Compound & Symmetry & Theory & Debye temperature from elastic wave velocities [K] \\
\hline
Ti2NbSb & P4/mmm & DFT (PBEsol) & 402.1 \\
Mo5Ag & P2/m & DFT (PBEsol) & 365.2 \\